| Formula | Space group | Functional | Result |
|---|---|---|---|
| AgCs2F6Rb | Fm-3m | r2SCAN meta-GGA | E_f -2.3 eV per atom |
| CoOs(NH3)6(SCN)6 | P-1 | r2SCAN+rVV10 | compression modulus 22 GPa |